Calculations on Mg<sub>2</sub>AgAlS<sub>4</sub>(100) surface (#121) (11.3 Å film) with DFT-PBEsol yield a CBM depth below vacuum of 4.69 eV.
With DFT (LDA), we obtain for the (010) surface of Sr2Zn3O5 (Immm) (6.3 Å film) a CBM depth below vacuum of 2.89 eV.
Calculations on a free-standing 2D crystal of BaSe<sub>2</sub>O<sub>5</sub> (#15) (1 layer) with r2SCAN+D3(BJ) yield a CBM depth below vacuum of 2.84 eV.
With DFT-r2SCAN, we obtain for ZrCuGaSe<sub>3</sub>(010) surface (#63) (13.4 Å film) a CBM depth below vacuum of 4.10 eV.
Calculations on the (110) surface of PbSnSTe (P21/m) (11.0 Å film) with DFT-PBEsol yield a CBM depth below vacuum of 3.66 eV.
Calculations on Te incorporated on the S sublattice (site 4 of 4) in a sheet of Hf<sub>3</sub>TiS<sub>4</sub>Se<sub>4</sub> (1 in 12) with sX-LDA (remark: doubtful) yield a CBM depth below vacuum of 5.41 eV.
Calculations on the (110) surface of CaZnP (C2/m) (7.4 Å film) with AM05 yield a CBM depth below vacuum of 3.09 eV.
Calculations on BeHg<sub>2</sub>Te<sub>3</sub>(100) surface (#36) (19.6 Å film) with DFT-HSE06 yield a CBM depth below vacuum of 3.77 eV.
Calculations on ThNiPb(110) surface (#216) (13.9 Å film) with DFT-r2SCAN yield a CBM depth below vacuum of 3.41 eV.
With DFT-r2SCAN, we obtain for a free-standing 2D crystal of Mg<sub>2</sub>VBr<sub>6</sub> (#12) (1 layer) a CBM depth below vacuum of 2.95 eV.
Calculations on the (10-10) surface of Al3AsSb2 (P63mc) (11.0 Å film) with DFT (LDA) yield a CBM depth below vacuum of 4.30 eV.
Calculations on the (001) surface of Ba2PN3 (P-1) (18.8 Å film) with DFT (LDA) yield a CBM depth below vacuum of 1.24 eV.
With DFT-PBEsol, we obtain for the (110) surface of Ga2NP (Pmc21) (12.1 Å film) a CBM depth below vacuum of 4.19 eV.
Calculations on ScAgSe<sub>2</sub>(100) surface (#19) (7.9 Å film) with DFT-r2SCAN yield a CBM depth below vacuum of 3.97 eV.
With r2SCAN+SOC, we obtain for HfS(110) surface (#109) (11.9 Å film) a CBM depth below vacuum of 2.83 eV.
Calculations on the (010) surface of Ca2MgWO6 (P21/c) (5.6 Å film) with DFT-PBEsol yield a CBM depth below vacuum of 2.18 eV.
With DFT-PBEsol, we obtain for the (010) surface of Zn5S2SeTe2 (Cm) (4.0 Å film) a CBM depth below vacuum of 3.11 eV.
Calculations on a thin (110)-oriented layer of BaPdTe (about 11 Å thick (on the ordered crystal's own axes), with Ca for the outermost Ba) with DFT (LDA) yield a CBM depth below vacuum of 3.39 eV.
Calculations on a free-standing 2D crystal of BSe (#42) (2 layers) with HSE06+D3 (remark: doubtful: the cell may not be fully relaxed) yield a CBM depth below vacuum of 2.73 eV.
Calculations on In<sub>2</sub>STe<sub>2</sub>(100) surface (#44) (4.4 Å film) with DFT-HSE06 yield a CBM depth below vacuum of 3.53 eV.
With DFT-PBEsol, we obtain for a free-standing 2D crystal of HfZrS<sub>6</sub> (remark: doubtful) a CBM depth below vacuum of 5.00 eV.
Calculations on a sheet of AgAuCl4 (C2/c) (2 layers) with TASK yield a CBM depth below vacuum of 5.85 eV.
Calculations on the (100) surface of Pb2SeTe (I41/amd) (9.4 Å film) with DFT-PBEsol yield a CBM depth below vacuum of 3.87 eV.
With DFT-r2SCAN, we obtain for CsLaTe<sub>2</sub>(11-20) surface (#160) (9.3 Å film) a CBM depth below vacuum of 2.35 eV.
Calculations on a sheet of In2Ga2Se3Te (Pm) (1 layer) with rVV10 (remark: doubtful) yield a CBM depth below vacuum of 4.80 eV.
Calculations on F6NaRb2Rh(110) (Fm-3m, no. 225) (9.0 Å slab) with DFT-HSE06 yield a CBM depth below vacuum of 2.61 eV.
Calculations on the (001) surface of Hg3ZrSe2Br6 (P21/c) (20.3 Å film) with DFT-HSE06 yield a CBM depth below vacuum of 4.33 eV.
With r2SCAN+rVV10, we obtain for SrCoRuGe<sub>2</sub>(100) surface (#119) (8.2 Å film) a CBM depth below vacuum of 4.03 eV.
Calculations on α-PbCl2-type MnF<sub>2</sub>(010) surface (10.5 Å film) with DFT-r2SCAN (remark: not the ground state) yield a CBM depth below vacuum of 3.33 eV.
With r2SCAN+rVV10, we obtain for the (010) surface of SrCuCo2F8 (Cmmm) (10.8 Å film) a CBM depth below vacuum of 5.55 eV.
With DFT-PBEsol, we obtain for NiAs-type BaO(11-20) surface (11.2 Å film) a CBM depth below vacuum of 0.80 eV. In experiments on BaO (Fm-3m), the electron affinity is 1 eV.
Calculations on MgCd<sub>4</sub>O<sub>5</sub>(110) surface (#139) (4.6 Å film) with DFT-r2SCAN yield a CBM depth below vacuum of 4.17 eV.